Calculated properties

(112̄0) KO₃Cl phase II surface (R3m), 17.1-Å-thick slab by r2SCAN meta-GGA => specific surface energy 0.2 J m⁻²
SnGeO4 (Cmmm), (010) surface, 13.1 Å film by DFT (PBE) (remark: doubtful: it includes the strain energy of another functional's geometry) => specific surface energy 0.9 J m⁻²
CsCNS (Pnma), (100) surface, 8.2 Å film by r2SCAN meta-GGA => specific surface energy 0.1 J m⁻²
CoNiGeSi (P21), (100) surface, 13.7 Å film by DFT (PBE) => specific surface energy 0.8 J m⁻²
CoAuSi2 (Pmn21), (100) surface, 7.0 Å film by r2SCAN meta-GGA => specific surface energy 1.4 J m⁻²
(110) B1 magnesium monoxide surface, 11.9-Å-thick slab by PBE+D3 (remark: doubtful: it includes the strain energy of another functional's geometry) => specific surface energy 2.8 J m⁻² [observed: MgO (Fm-3m): mean surface energy = 1 J/m² (298 K, in vacuum or inert gas)]
(001) WMo₂Si₆ surface (C222), 19.7-Å-thick slab by MACE-MPA-0 (machine-learned potential) => specific surface energy 2.0 J m⁻²
(110) Fe₂CoNi surface (P4/mmm), 4.0-Å-thick slab by DFT-LDA => specific surface energy 2.4 J m⁻²
half-Heusler ZrNiSn (F-43m), (110) surface, 10.7 Å film by DFT-LDA => specific surface energy 2.3 J m⁻²
Hg3Zn2CdS3Se3 (P31m), (10-10) surface, 6.2 Å film by r²SCAN+rVV10 (remark: doubtful: it includes the strain energy of another functional's geometry) => specific surface energy 0.4 J m⁻²
(110) β-elemental tin surface (I4₁/amd), 8.2-Å-thick slab by DFT (PBEsol) => specific surface energy 0.7 J m⁻² [observed: Sn (I41/amd): mean surface energy = 0.685 J/m² (at the melting point)]
(100) ordered TiGe₀.₅Si₁.₅ surface (C2), 8.4-Å-thick slab by DFT (PBE) (remark: doubtful: it includes the strain energy of another functional's geometry) => specific surface energy 1.7 J m⁻²
(001) rocksalt titanium(III) nitride surface, 8.4-Å-thick slab by PET-MAD-S 1.6 (machine-learned potential) => specific surface energy 1.3 J m⁻²
(001) Pd₂Ga surface (Pnma), 7.8-Å-thick slab by PET-OMAD-S (machine-learned potential) => specific surface energy 1.6 J m⁻²
Ca2Sn (Pnma), (001) surface, 14.4 Å film by rev-vdW-DF2 (remark: doubtful: it includes the strain energy of another functional's geometry) => specific surface energy 1.1 J m⁻²
(101̄0) ZrSiC₂ surface (P6₃mc), 11.4-Å-thick slab by DFT-LDA (remark: doubtful: it includes the strain energy of another functional's geometry) => specific surface energy 1.4 J m⁻²
(101̄1) trigonal tellurium surface, 5.3-Å-thick slab by DFT-LDA => specific surface energy 0.4 J m⁻²
(101̄1) Pt₂Cu₃ surface (R3̄m), 6.9-Å-thick slab by EAM (force field) => specific surface energy 2.2 J m⁻²
(001) Al₂Si₂O₇ surface (C2/c), 13.2-Å-thick slab by DFT (PBE) (remark: doubtful: it includes the strain energy of another functional's geometry) => specific surface energy 1.4 J m⁻²
(010) TiPtNiAl₃ surface (Amm2), 7.8-Å-thick slab by EAM (force field) => specific surface energy 1.4 J m⁻²
(100) Sr₂HfZrO₆ surface (I4/m), 5.7-Å-thick slab by SevenNet-0 (machine-learned potential) => specific surface energy 0.9 J m⁻²
(0001) alpha-quartz germanium(IV) oxide surface, 5.6-Å-thick slab by SevenNet-l3i5 (machine-learned potential) => specific surface energy 1.6 J m⁻²
ε-FeSi (P213), (001) surface, 8.8 Å film by DFT (PBEsol) (remark: doubtful) => specific surface energy 2.7 J m⁻²
(101) L10 iron platinum surface (P4/mmm), 13.1-Å-thick slab by DFT (PBEsol) => specific surface energy 2.1 J m⁻²
(100) PtPb₄ surface (P4/nbm), 13.4-Å-thick slab by DFT (PBEsol) => specific surface energy 0.7 J m⁻²
SnSiO4 (P-421m), (001) surface, 11.9 Å film by r²SCAN+D3(BJ)-ATM (remark: doubtful: it includes the strain energy of another functional's geometry) => specific surface energy 2.9 J m⁻²
(100) GaAl₂NP₂ surface (I4̄m2), 7.3-Å-thick slab by MACE-MPA-0 (machine-learned potential) => specific surface energy 0.8 J m⁻²
ditantalum pentoxide (Ta₂O₅) (Pmmn), (010) surface plane, 6.5-Å-thick slab by AM05 (remark: doubtful: it includes the strain energy of another functional's geometry) => specific surface energy 0.7 J m⁻²
(112̄0) NbSiC₂ surface (R3m), 4.8-Å-thick slab by optB88-vdW (remark: doubtful: it includes the strain energy of another functional's geometry) => specific surface energy 2.0 J m⁻²
(110) cubic barium dichloride surface, 10.3-Å-thick slab by PBEsol+D3(BJ) => specific surface energy 0.5 J m⁻²
(110) FeNi₂ surface (Pmmm), 6.0-Å-thick slab by EAM (force field) => specific surface energy 1.7 J m⁻²
(001) RuPdSi₂ surface (P2₁), 4.7-Å-thick slab by PET-OMAD-S (machine-learned potential) => specific surface energy 1.4 J m⁻²